Crystal  Symmetry  Functional  Remark  Result
Mo<sub>2</sub>S<sub>6</sub>V  C2/m, No. 12  r2SCAN+rVV10  -  E<sub>form</sub> -0.92 eV atom⁻¹
F<sub>6</sub>MgNa<sub>2</sub>Zn  R3, No. 146  SevenNet-0 (machine-learned potential)  without LO-TO splitting  top zone-centre optical mode 478 1/cm